Calculated properties

[rev-vdW-DF2] bare (110)-oriented tungsten surface, ordered monolayer of the phosphonic acid C12H27O3P (R-PO(OH)2 → RPO3* + H2, R = dodecyl), grafting density 4.72 molecules/nm², 1 per simulation cell (remark: this kind of calculation missed its lab check; such tilts were far too large): tail-group tilt (from surface normal) = 34 deg